Calculated properties

gaseous HfCl3(Me-amd) (name: trichloro(N,N'-dimethylacetamidinato)hafnium) was studied in ωB97M-V//ωB97X-D3(BJ) (remark: not checked against measurements), where its vertical IE equals 8.68 eV, its IP_ad equals 8.29 eV, its electron affinity (vertical) equals 0.02 eV, its AEA equals 0.49 eV and its anion vertical electron detachment energy (VEDE) equals 1.63 eV.
gaseous MoCl3(OtBu) (name: (tert-butoxo)trichloromolybdenum) was studied in ωB97M-V//ωB97X-D3(BJ) (remark: not checked against measurements), where its vertical IE equals 8.34 eV, its IP_ad equals 7.89 eV, its electron affinity (vertical) equals 1.41 eV, its AEA equals 2.38 eV and its anion vertical electron detachment energy (VEDE) equals 3.21 eV.
gaseous YOF (name: fluorooxoyttrium) was studied in r2SCAN-D4//ωB97X-D3(BJ) (remark: not checked against measurements), where its vertical IE equals 8.99 eV, its IP_ad equals 8.46 eV, its electron affinity (vertical) equals 1.14 eV, its AEA equals 1.21 eV and its anion vertical electron detachment energy (VEDE) equals 1.26 eV.
Within r2SCAN-D4//ωB97X-D3(BJ), gaseous InH2(NHMe) (name: dihydrido(methylamido)indium) (remark: not checked against measurements) is found to have a vertical IE of 8.25 eV, an IP_ad of 7.67 eV, an AEA of 0.47 eV and an anion vertical electron detachment energy (VEDE) of 1.10 eV.
gaseous MnH(CO)2 (name: dicarbonylhydridomanganese) was studied in B2GP-PLYP-D3(BJ)//ωB97X-D3(BJ) (remark: not checked against measurements; a ground state's spin is unsure; spin-contaminated), where its vertical IE equals 6.89 eV, its IP_ad equals 6.35 eV, its electron affinity (vertical) equals 0.63 eV and its AEA equals 1.21 eV.
Within CCSD(T)//ωB97X-D3(BJ), gaseous TaCl(OH) (name: chloro(hydroxo)tantalum) (remark: not checked against measurements; a ground state's spin is unsure) is found to have a vertical IE of 7.55 eV, an IP_ad of 7.32 eV, an electron affinity (vertical) of 1.14 eV, an AEA of 1.18 eV and an anion vertical electron detachment energy (VEDE) of 1.20 eV.
gaseous IrCp(N2) (name: (cyclopentadienyl)(dinitrogen)iridium) was studied in r2SCAN-D4//ωB97X-D3(BJ) (remark: not checked against measurements), where its vertical IE equals 6.99 eV, its IP_ad equals 6.88 eV, its electron affinity (vertical) equals 1.02 eV, its AEA equals 1.36 eV and its anion vertical electron detachment energy (VEDE) equals 1.37 eV.
Within ωB97M-V//ωB97X-D3(BJ), gaseous ZrCl4(C2H4) (name: tetrachloro(ethylene)zirconium) (remark: not checked against measurements) is found to have a vertical IE of 10.83 eV, an electron affinity (vertical) of 1.20 eV, an AEA of 2.06 eV and an anion vertical electron detachment energy (VEDE) of 3.30 eV.